Calculated properties

Formula; Symmetry; Case; Theory; Electron work function [eV]
Pt2PdGe4(11-20) slab; R-3m, rhombohedral; d_slab = 6.0 Å; GGA-PBEsol; 4.69